CsYCdTe3 (Cmcm) by PET-OMat-S+D3(BJ) (machine-learned potential) -> E_form -1.08 eV per atom
In2AlP3 (indium aluminum phosphide) (Imm2) by GGA-PBEsol -> E_form -0.34 eV per atom
BiSbSTe2 (R3m) by r²SCAN+D3(BJ) (remark: doubtful: it includes the strain energy of another functional's geometry) -> E_form -0.27 eV per atom
TiSnSe4 (titanium tin selenide) (P2/m) by DFT-LDA (remark: doubtful: it includes the strain energy of another functional's geometry) -> E_form -0.72 eV per atom
LaSO (Cmce) by GGA-PBEsol -> E_form -2.71 eV per atom
intermetallic NiCu5 (C2/m) by GGA-PBE (remark: doubtful: it includes the strain energy of another functional's geometry) -> E_form 0.03 eV per atom
Ba2ZrSnO6 (barium zirconium tin oxide) (Fm-3m) by r2SCAN meta-GGA -> E_form -3.10 eV per atom
CoNiSi2 (Pmc21) by GGA-PBEsol -> E_form -0.63 eV per atom
NiZrP2 (P4/nmm) by GGA-PBE -> E_form -0.98 eV per atom
intermetallic WMn (Cmm2) by MACE-MPA-0 (machine-learned potential) -> E_form 0.10 eV per atom
intermetallic LiCo2 (P63/mmc) by MACE-MPA-0 (machine-learned potential) -> E_form 0.16 eV per atom
PbZnS2 (lead zinc sulfide) (Cm) by PW91 -> E_form -0.49 eV per atom
ordered Sn0.5Ge0.5Sb2Se4, sheet by PBE+D3(BJ) (remark: doubtful: it includes the strain energy of another functional's geometry) -> E_form -0.23 eV per atom
ordered NbBr3.5Cl0.5 (Cm) by vdW-DF-cx -> E_form -1.50 eV per atom
intermetallic MnAuZn2 (P4/mmm) by PET-OMat-S (machine-learned potential) -> E_form -0.09 eV per atom
Mg3STe2 (P3m1) by r2SCAN meta-GGA (remark: doubtful: it includes the strain energy of another functional's geometry) -> E_form -1.19 eV per atom
delta′-LiAl3 (Pm-3m) by PET-OMat-S (machine-learned potential) -> E_form -0.09 eV per atom
ZrN (P63/mmc) by GGA-PBE (remark: doubtful: it includes the strain energy of another functional's geometry) -> E_form -1.48 eV per atom; vs measured: ZrN (Fm-3m): formation enthalpy = -87 kcal/mol (298 K)
Al5P3As2 (Imm2) by vdW-DF-cx (remark: doubtful: it includes the strain energy of another functional's geometry) -> E_form -0.54 eV per atom
In3Al3P3Sb2As (P31m) by DFT-LDA (remark: doubtful: it includes the strain energy of another functional's geometry) -> E_form -0.20 eV per atom
Ti2GeSi3 (C2) by GGA-PBE -> E_form -0.50 eV per atom
CSi7 (Cm) by PET-OMat-S (machine-learned potential) -> E_form 0.14 eV per atom
Cs2SiCl2F4 (I4/mmm) by GGA-PBEsol -> E_form -2.66 eV per atom
ordered Ta0.5Nb0.5As0.5P0.5 (Cm) by GGA-PBEsol -> E_form -0.86 eV per atom
TiNbSi4 (F222) by GGA-PBE -> E_form -0.54 eV per atom
intermetallic In3Sn (Cm) by GGA-PBE (remark: doubtful: it includes the strain energy of another functional's geometry) -> E_form 0.10 eV per atom
intermetallic ZrTa2 (I4/mmm) by DFT-LDA (remark: doubtful: it includes the strain energy of another functional's geometry) -> E_form 0.09 eV per atom
intermetallic NiAuSn2 (P-3m1) by GGA-PBE -> E_form -0.23 eV per atom
V2W2S7Se (Pm) by r2SCAN meta-GGA (remark: doubtful: it includes the strain energy of another functional's geometry) -> E_form -0.88 eV per atom
Mo2ZrTi2N5 (molybdenum zirconium titanium nitride) (C2/m) by GGA-PBEsol -> E_form -1.29 eV per atom
SrHfZn4Sb4 (P2/m) by GGA-PBE (remark: doubtful: it includes the strain energy of another functional's geometry) -> E_form -0.20 eV per atom
CsTiICl2 (P4/mmm) by GGA-PBEsol -> E_form -1.47 eV per atom